Compound, Space group, Case, Method, Result
RaAg₂GeS₄, I4̄2m, -, r2SCAN, surface energy of the lowest termination of (001) 0.341 J/m²
SrAu₂Sn₂, P4/nmm, face: (0 0 1), r2SCAN, surface energy of the lowest termination of (001) 0.56 J/m²; work function of the lowest termination of (001) 4.54 eV
BaAgSF, P4/nmm, -, r2SCAN+rVV10, surface energy of the lowest termination of (001) 0.999 J/m²
NbCuGa₂, P4/mmm, face: (0 0 1), r2SCAN+rVV10, surface energy of the lowest termination of (001) 1.54 J/m²; work function of the lowest termination of (001) 4.38 eV
kesterite Ag₂ZnGeS₄, I4̄, -, r2SCAN+rVV10, surface energy of the lowest termination of (001) 0.59 J/m²; work function of the lowest termination of (001) 6.02 eV
Ba₂TeF₂, I4/mmm, -, r2SCAN+rVV10, surface energy of the lowest termination of (001) 0.752 J/m²
scheelite-type SrMoO₄, -, -, r2SCAN, surface energy of the lowest termination of (001) 0.523 J/m²
Ag₂MgGeTe₄, I4̄2m, -, r2SCAN+rVV10, surface energy of the lowest termination of (001) 0.337 J/m²
Ag₂ZnSiSe₄, I4̄, -, r2SCAN+rVV10, surface energy of the lowest termination of (001) 0.495 J/m²; work function of the lowest termination of (001) 5.83 eV
stannite CuZn₂GaSe₄, -, -, r2SCAN+rVV10, surface energy of the lowest termination of (001) 0.676 J/m²
AlHf₃N₂, P6₃/mmc, face: (0 0 1), r2SCAN, surface energy of the lowest termination of (001) 1.96 J/m²; work function of the lowest termination of (001) 4.01 eV
ordered Mg₀.₇₅Hg₀.₂₅Se, P4̄3m, -, r2SCAN+rVV10, surface energy of the lowest termination of (001) 0.336 J/m²
Ge3Si, P-4m2, face: (0 0 1), r2SCAN+rVV10, surface energy of the lowest termination of (001) 1.28 J/m²; work function of the lowest termination of (001) 4.81 eV